{"formula": "PbRb₂Te₂", "sg": "Ibam", "case": "neutral v_Rb, 30 atoms per supercell", "xc": "DFT (r2SCAN)", "mean outward shift of the defect site's first shell of neighbours [Å]": 0.111, "largest shift of a host atom [Å]": 0.382}
{"formula": "AuCu3Sn4", "sg": "P-3m1", "xc": "DFT (r2SCAN)", "lattice constant a [Å]": 4.197, "lattice constant c [Å]": 10.31, "density [g/cm³]": 9.110, "mean distance to the nearest neighbour [Å]": 2.620, "shortest distance between two atoms [Å]": 2.483}
{"formula": "Ni₄Rh₃", "sg": "I4/mmm", "xc": "DFT-PBEsol", "elastic constant C13 [GPa]": 197.4, "elastic constant C33 [GPa]": 291.3, "elastic constant C44 [GPa]": 166.2, "largest spin moment on one atom [μB]": 0.684, "Poisson's ratio (Hill average)": 0.292, "longitudinal speed of sound in a polycrystal [km/s]": 6.063}
{"formula": "SnGe8C", "sg": "Cm", "case": "neutral Ge vacancy (site 5 of 8), 30-atom cell", "xc": "DFT (r2SCAN)", "remark": "doubtful: a label or description may not fit the structure that was computed", "mean outward shift of the defect site's first shell of neighbours [Å]": -0.598}
{"formula": "hR24-WB3", "sg": "R-3m", "case": "(10-10) surface, 4.5 Å film", "xc": "DFT (r2SCAN)", "work function [eV]": 5.40}
{"formula": "SnSi₆C(010) slab", "sg": "Cm", "case": "film thickness 5.5 Å", "xc": "hybrid DFT (HSE06)", "remark": "doubtful: it includes the strain energy of another functional's geometry", "surface energy [J/m²]": 1.14}
{"formula": "AlYO₃(010) slab", "sg": "Pmc2₁", "case": "film thickness 11.3 Å", "xc": "hybrid DFT (HSE06)", "mean distance to the nearest neighbour [Å]": 1.907, "distance between the film's outermost nuclei [Å]": 9.916, "shortest distance between two atoms [Å]": 1.780}
{"formula": "Ti2MoGe6", "sg": "C222", "case": "(001) surface, 13.4 Å film", "xc": "hybrid DFT (HSE06)", "work function [eV]": 3.98}
{"formula": "Zn5SeTe4", "sg": "I-4", "xc": "Stillinger-Weber (force field)", "volume [Å³ per atom]": 27.2}
{"formula": "Rh₃NiTa₂", "sg": "C2", "xc": "MACE-MPA-0 (machine-learned potential)", "volume [Å³ per atom]": 14.9}
{"formula": "CaAuGa", "sg": "C2/m", "case": "(110) surface, 7.8 Å film", "xc": "SCAN+rVV10", "remark": "doubtful: it includes the strain energy of another functional's geometry", "surface energy [J/m²]": 1.38}
{"formula": "WMo₃O₈F₈", "sg": "Imm2", "xc": "rev-vdW-DF2", "remark": "doubtful", "hole mass (harmonic mean over directions) [m_e]": 1.800}
{"formula": "Rh₃Mg₂Ge₂(10-11) slab", "sg": "R-3m", "case": "film thickness 10.9 Å", "xc": "WC", "density of states within about 0.2 eV of the Fermi level [states/eV per atom]": 0.521}
{"formula": "Ni₂LaMgP₂", "sg": "P-3m1", "case": "Al_Mg, site fraction 1/4", "xc": "MACE-MPA-0 (machine-learned potential)", "substitution energy [eV]": 0.14}
{"formula": "Bi₂AsTe(10-10) slab", "sg": "R-3m", "case": "film thickness 5.2 Å", "xc": "v2-sregTM", "remark": "doubtful", "density of states within about 0.2 eV of the Fermi level [states/eV per atom]": 0.262}
{"formula": "Ta₂Ba₃NaO₉", "sg": "P-3m1", "case": "neutral v_O (next to 1 Ta), vs. pure elements, 45 atoms/cell", "xc": "SevenNet-l3i5 (machine-learned potential)", "formation energy [eV]": -1.05}
{"formula": "TiHf₂S₄Se₂", "case": "neutral v_S (next to 3 Hf) in a sheet, 27 atoms per supercell", "xc": "TPSS", "electron affinity [eV]": 5.21}
{"formula": "B₄₈AuSi₁₅", "sg": "Cm", "xc": "DFT (r2SCAN)", "lattice constant a [Å]": 14.09, "lattice constant b [Å]": 8.397, "lattice constant c [Å]": 12.33}
{"formula": "RhRu₄Sc₅", "sg": "P4/mmm", "case": "Nb_Sc (site 2 of 3), site fraction 1/20", "xc": "DFT (r2SCAN)", "density of states within about 0.4 eV of the Fermi level [states/eV per atom]": 0.651}
{"formula": "WSeTe", "sg": "Pmmn", "case": "neutral Se_Te, vs. pure elements, 24 atoms/cell", "xc": "rev-vdW-DF2", "formation energy [eV]": -0.81}
{"formula": "Zr₂Ge(10-10) slab", "sg": "P-62m", "case": "film thickness 6.4 Å", "xc": "DFT (r2SCAN)", "mean distance to the nearest neighbour [Å]": 2.773, "distance between the film's outermost nuclei [Å]": 4.728, "shortest distance between two atoms [Å]": 2.723}
{"formula": "MnZn2O3", "sg": "Cc", "case": "F substituting for O (site 1 of 3), 1 in 18", "xc": "DFT (r2SCAN)", "substitution energy [eV]": 0.19}
{"formula": "GaPd₄Y₂Ge₃", "sg": "C222", "case": "As_Ge (4-fold site), site fraction 1/9", "xc": "DFT (r2SCAN)", "density of states within about 0.4 eV of the Fermi level [states/eV per atom]": 0.472}
{"formula": "Al₃In₂BAs₆", "sg": "Cm", "xc": "hybrid DFT (HSE06)", "calculated widest gap near the Fermi level [eV]": 1.081, "calculated gap between filled and empty levels [eV]": 1.081}
{"formula": "MgCd3Po4", "sg": "I-42m", "xc": "hybrid DFT (HSE06)", "calculated widest gap near the Fermi level [eV]": 0.580, "calculated gap between filled and empty levels [eV]": 0.580}
{"formula": "AlTiN", "sg": "I-4m2", "xc": "MS0", "remark": "doubtful: the average over energy may be far from the value at the Fermi level itself, and can even change the other way", "density of states within about 0.4 eV of the Fermi level [states/eV per atom]": 0.515}
{"formula": "K2CdSnS4", "sg": "I-4", "case": "(100) surface, 10.9 Å film", "xc": "vdW-DF2", "electron affinity [eV]": 4.30}
{"formula": "Ca₂ZnNBi", "sg": "P4/mmm", "xc": "DFT-PBEsol", "bulk modulus [GPa]": 67}
{"formula": "Co₄FeHf", "sg": "F-43m", "case": "neutral Hᵢ, 24 atoms per supercell", "xc": "PBEsol+DMFT", "largest lasting moment of a d shell in the paramagnet [μB]": 2.588, "largest instantaneous moment of a d shell [μB]": 2.787}
{"formula": "Al₃Pd₅", "sg": "Pbam", "case": "Ni_Al (8-fold site), site fraction 1/12", "xc": "DFT-PBEsol", "density of states within about 0.4 eV of the Fermi level [states/eV per atom]": 0.282}
{"formula": "Zn₂CaRb₂S₄", "sg": "C2/m", "xc": "hybrid DFT (HSE06)", "remark": "doubtful", "hole mass (harmonic mean over directions) [m_e]": 0.854}
{"formula": "Ga₄CuNi₂Y(11-20) slab", "sg": "R-3m", "case": "film thickness 10.1 Å", "xc": "hybrid DFT (HSE06)", "remark": "doubtful: it includes the strain energy of another functional's geometry", "surface energy [J/m²]": 1.25}